{"compound": "Y2RhIrAl4", "space_group": "Amm2", "method": "r2SCAN", "remark": "metallic, and in good metals electrons carry most of the heat", "bulk/shear modulus ratio": 2.14, "longitudinal wave velocity [km s⁻¹]": 5.00, "transverse speed of sound [km s⁻¹]": 2.68, "average speed of sound [km s⁻¹]": 3.00, "θ_Debye [K]": 335, "theoretical minimum κL [W m-1 K-1]": 0.81}